We ran PBE on SrSeO₄ (#88) and found that its magnetization M is 0.00 Bohr magnetons per atom. When Sr₃NiO₅ (#140) is calculated with r2SCAN, the magnetization M is 0.44 Bohr magnetons per atom. When Ba5Ru2O9Br2 (P63/mmc) is calculated with r²SCAN+rVV10, the magnetization M is 0.00 Bohr magnetons per atom. When TlFe(SO4)2 (P-3) is calculated with r2SCAN, the magnetization M is 0.00 Bohr magnetons per atom. We ran PBE on NdCdAsO (#129) (remark: 4f moments left out) and found that its magnetization M is 0.00 Bohr magnetons per atom. When BaPbLaFeO₆ (#7) is calculated with r²SCAN+U, the magnetization M is 0.00 Bohr magnetons per atom. We ran r2SCAN on K₄Cr₅O₁₀ (#166) (remark: the magnetic order is undecided) and found that its magnetization M is 0.11 Bohr magnetons per atom. We ran r²SCAN+U on Sr2CoRuO6 (C2/m) and found that its magnetization M is 0.10 Bohr magnetons per atom. When NaAlGe₂O₆ (#81) is calculated with r2SCAN, the magnetization M is 0.00 Bohr magnetons per atom. We ran r2SCAN on Ti3Te (Pm-3n) and found that its magnetization M is 0.35 Bohr magnetons per atom. When Hf₂N₂Te (#139) is calculated with r2SCAN, the magnetization M is 0.00 Bohr magnetons per atom. When TiOF (#11) is calculated with r²SCAN+rVV10, the magnetization M is 0.00 Bohr magnetons per atom.